## AgCuIn2Se4 (I-4), (101) surface, ending in Cu over Se and Ag, from the bulk band edges
hybrid DFT (HSE06) results
electron affinity: 4.96 eV